DFT results

AlN:Sc (50 cat%), layered hexagonal structure with the layers fixed flat, epitaxial constraint: wurtzite-phase (0001), biaxial strain 0%, single quasirandom configuration, Al₂₄Sc₂₄N₄₈ by DFT-r2SCAN (remark: not checked against measurements) -> lattice constant a 3.377 Å, lattice constant c 4.484 Å
a-Si₃N₄ with 4.3 NH₂/nm² and 4.3 NH/nm², etch step (*N)3SiF + HF(g) + H2O(g) → (*N)2SiF2 + *NH + H2O(g) (HF breaking the Si-N back bond, with H2O as the proton's relay), central Si with r(Si–F) = 1.61 Å and r(Si–N) = 1.74, 1.74, 1.75 Å before reaction, scissile bond 1.74 Å, A_cell = 1.16 nm² by HSE06-D3(BJ)//r2SCAN+rVV10 with a ωB97M-V cluster correction (remark: not checked against measurements; its edge-sharing tetrahedra may be unusually reactive; one patch of a glass that a learned potential made; one site of one small amorphous model; the surface is metastable, as it has a lower form) -> reaction energy (from the separated reactants to the separated products) -1.14 eV, reaction energy (from the separated reactants to the adsorbed products, before desorption) -1.79 eV, desorption energy of the gaseous product 0.65 eV
the gas-phase dissociative ionization e⁻ + GeF2(OH) → GeF2⁺ + OH + 2 e⁻ by CCSD(T)//ωB97X-D3(BJ) (remark: not checked against measurements) -> thermochemical threshold energy at 0 K 13.53 eV
polar orthorhombic (Pca21) HfO₂, (001)-oriented layer strained biaxially by -2%, whole-crystal polarization flip where former spacer layers turn polar and former polar layers turn into spacers by DFT (LDA) (remark: the same calculation in r2SCAN+rVV10 missed its lab check; real films switch at far lower fields) -> intrinsic coercive field from the path's steepest slope (forward) 20.1 MV/cm, intrinsic coercive field from the path's steepest slope (backward) 20.1 MV/cm
In₂O₃ with an amorphous structure, O atom (bonded to 3 In; 2.71 Å from the defect) at interstitial H (charge -1; as a hydroxyl; nearest metals In at 2.7 Å, In at 2.7 Å, In at 2.8 Å, In at 3.0 Å and In at 3.1 Å) by HSE06 on r2SCAN geometries (remark: such values missed their lab check; a learned potential made the glass; it may ionize in a larger cell; metals trap two of the electrons, and in HSE06 such forms are almost never as stable as charge +1) -> quadrupole coupling C_Q of ¹⁷O 4.74 MHz
gas-phase dissociation AlCpCl2⁻ (rearranged) → AlCpCl + Cl⁻ by ωB97M-V//ωB97X-D3(BJ) (remark: not checked against measurements) -> dissociation energy at 0 K 1.91 eV
amorphous SiO₂ with 4.1 OH/nm², reaction OH* + toluidine → C7H8N* + H2O (toluidine = p-toluidine), 10 Pa gas pressure, 1.45 nm² cell by transition-state theory on rev-vdW-DF2//r2SCAN+rVV10 (remark: not checked against measurements; one patch of a glass that a learned potential made; the slab has a lower form) -> Arrhenius activation energy of desorption of the gaseous product (250 °C) 0.38 eV, log10 of the rate constant of desorption of the gaseous product in s⁻¹ (250 °C) 12.0
the third transition state in the aqueous cleavage of the Si-Si bond of SiH(NH2)2-SiH3 (a cluster model of silicon-rich nitride) by HF2⁻, 3 further explicit waters, etchant at 1 mol/L, associative path; at this point: Si-Si breaks by B3LYP-D4/C-PCM -> Si-Si distance (bond to the leaving group) 3.061 Å, magnitude of the imaginary frequency 162 cm-1
α-Al2O3 (R-3c), Ni on Al's site, charge +1, atom: O with 1 Ni at 1.88 Å and 3 Al at 1.88 to 2.03 Å, 1.9 Å from the defect by PBEsol ΔSCF on r2SCAN geometries (remark: such values missed their lab check) -> core-level O 1s binding-energy shift (relative to the perfect crystal) 0.24 eV
SiH₂F₂(ads) on CoSi₂(111) with Si termination by rev-vdW-DF2 (remark: this method missed its lab check on binding energies) -> harmonic free energy of adsorption at 10 Pa (200 °C) 0.87 eV, harmonic free energy of adsorption at 10 Pa (300 °C) 1.08 eV, harmonic free energy of adsorption at 10 Pa (400 °C) 1.29 eV
N-doped amorphous In-Zn-O (one N_O, In:Zn = 1:1), O site, defect-free cell: d(O–Zn) = 1.95, 2.08 Å, d(O–In) = 2.07, 2.14 Å by HSE06 (relaxed in HSE06) (remark: a learned potential made the glass; not checked against measurements, and a related check on crystals missed; the RPA puts such levels lower in energy; one site in one model) -> transition level below conduction band (+1/-1) 0.96 eV
gas-phase reaction SiCl3(acac) → SiCl2(acac) + Cl, acac: acetylacetonato by PBE0-D3(BJ) -> bond dissociation enthalpy at 298 K 276.6 kJ/mol, reaction entropy at 298 K and 1 bar 131 J/(mol K)
wurtzite GaN (P63mc), P on N's site next to a vacancy of N, in its lowest form at each charge by DD-r2SCAN (remark: not checked against measurements) -> transition level above valence band (0/-1) 3.17 eV, pressure coefficient of the transition level's height above the valence band (0/-1) 5 meV/GPa, pressure coefficient of the transition level's depth below the conduction band (0/-1) 33 meV/GPa
dimer-reconstructed Si(100)-(2×1) surface with each dimer atom capped by one H, etch step H2O2(g) → H2O (near the surface, with no covalent bond to it) + O (on the site's own Si and its neighbour Si), with the surface's Si-Si (the named bond) parted (the first reaction of H2O2 near the Si-Si dimer bond of (*Si)2(*SiH)Si(OH)), 1.18 nm² surface cell by ωB97M-V//r2SCAN+rVV10 with a CCSD(T) cluster correction (remark: not checked against measurements) -> adsorption energy before reaction (negative if bound) -0.41 eV, reaction energy (from the separated reactants to the product) -5.92 eV
SiO_ads → O_ads + Si_ads on the (110) surface of tungsten by r2SCAN+rVV10//rev-vdW-DF2 (remark: not checked against measurements) -> reaction energy (each species adsorbed separately) -1.26 eV
porous organosilicate glass (SiCOH) with two methyl groups to three Si (modelled as Si27C18O45H54), reaction Si-O + NH3 → Si-NH2 + H-O of one molecule with one Si-O bond, at one 1.63 Å bond picked as typical, with the attacked Si bonded to 4 O, and the leaving O to 2 Si at an angle of 137° to the bond, at the transition state by r2SCAN+rVV10 (remark: the glass is a bond-switching model) -> distance from the attacked Si to the leaving O 2.52 Å, distance from the attacked Si to the molecule's N 1.84 Å, distance from the molecule's N to the transferred H 1.04 Å, distance from the leaving O to the transferred H 1.86 Å